Computed values

Within r²SCAN+U+rVV10, Li2SnV3O8 in Cc is found to have a calculated band gap of 0.9 eV.
Ir3Si2 in P-3m1 was studied in r2SCAN meta-GGA, where its net magnetic moment equals 0.0 μB/atom.